Within r2SCAN meta-GGA, Ru4 Si3 Ti1 [Im3̄m] is found to have an energy of formation of -0.81 eV/atom. Within an optimally tuned hybrid with spin-orbit coupling, Ba3Sc2O5F2 [I4/mmm] is found to have a computed band gap of 6.42 eV. Pd9Se8 [Fm-3m] was studied in r2SCAN meta-GGA, where its computed band gap equals 0.00 eV. MgBe3(CO3)4 [C2] was studied in r2SCAN+rVV10, where its volume equals 10.9 Å³/atom. The (112) surface of CaYGaGeO6 [P21] was studied in r2SCAN+rVV10, where its surface energy equals 1.68 J/m2. Within r2SCAN meta-GGA, Co1 Ni2 Si1 [P4/mmm] is found to have a shear modulus of 128 GPa and a Young's modulus of 324 GPa. Ca1 N2 Zn2 (0001) [P3̄m1] was studied in r2SCAN meta-GGA (remark: on (0001), C next to Zn, H to N), where its energy of CH4's fragments side by side in r2SCAN equals -0.14 eV. B1 F1 H1 O4 V1 [P1̄] was studied in r2SCAN+U+rVV10, where its bulk modulus equals 28 GPa. The (01-18) surface of LaZr3C2N2 [R-3m] was studied in r2SCAN meta-GGA (remark: on (01−18), with the saddle 0.39 eV below the gas), where its barrier to splitting gaseous NH3 in r2SCAN equals 0.00 eV. Within r2SCAN+U, TiVO4(OH) [P21/c] is found to have an energy of formation of -2.45 eV/atom. Al2 Co1 Ir1 [Fm3̄m] was studied in r2SCAN meta-GGA, where its density equals 10.07 g/cm³, its cohesive energy equals 5.57 eV/atom and its states at Fermi level equals 0.225 per eV per atom. Within r2SCAN meta-GGA, the (100) surface of Cu2SiO3 [Immm] is found to have an ionization energy of 5.26 eV. F35 K17 Mg9 O1 Sr1 [I4mm] was studied in r2SCAN+rVV10, where its density equals 3.02 g/cm³ and its cohesive energy equals 4.51 eV/atom. Within r2SCAN+rVV10, As2 Li8 Se3 Zn2 [R3̄m] is found to have a bulk modulus of 44 GPa. As4 Ge1 Mg2 Sn1 (112) [I4̄2m] was studied in r2SCAN+rVV10 (remark: may be polar), where its surface energy equals 0.85 J/m2. Within r2SCAN meta-GGA, the (100) surface of LiCaPO4 [I-4] is found to have an ionization energy of 7.61 eV. Within HSE06 hybrid DFT, double perovskite Sr₂LuNbO₆ is found to have a computed band gap of 4.88 eV. Fe1 Pd13 (010) [C2/m] was studied in r2SCAN meta-GGA, where its surface energy equals 1.64 J/m2. Within r2SCAN meta-GGA, As2 O9 Zr2 [Cmce] is found to have an electronic permittivity by r2SCAN of 3.52. B1 Ca1 Pd6 Y1 (331) [F4̄3m] was studied in r2SCAN meta-GGA, where its surface energy equals 1.58 J/m2. LiNd3CuHf(SO4)4(TeO3)4 [P1] was studied in r2SCAN+U, where its volume equals 14.8 Å³/atom. Within r2SCAN+rVV10, Cu1 La1 Sb2 (112) [P4/nmm] is found to have a surface energy of 0.99 J/m2. Within r2SCAN meta-GGA, Al2 Co1 Cu1 [Cmme] is found to have an energy of formation of -0.35 eV/atom. Zr6TlAl6C9Sb2 [P-3m1] was studied in r2SCAN meta-GGA, where its volume equals 14.7 Å³/atom.